An O atom (of a hydroxyl; neighbours Ga at 1.90 Å (which has 4 O), Ga at 2.03 Å (5 O); H at 0.978 Å; 0.98 Å from the defect) at interstitial H (charge +1; as a hydroxyl; nearest metals Ga at 2.3 Å, Ga at 2.4 Å, In at 2.6 Å, Ga at 3.0 Å and Ga at 3.0 Å) in amorphous InGaZnO4 generated with a cooling rate of 3 K/ps was studied in DFT (r2SCAN) (remark: not checked against measurements; a learned potential made the glass; without the cell's charged background, about 0.2 eV higher per unit of positive charge; with the core hole its sign may differ), where its O 1s binding energy shift in the initial-state approximation, relative to the O mean in the pristine film equals 0.61 eV and its O 1s BE shift (initial state only, same atom, defective minus pristine) equals 1.06 eV.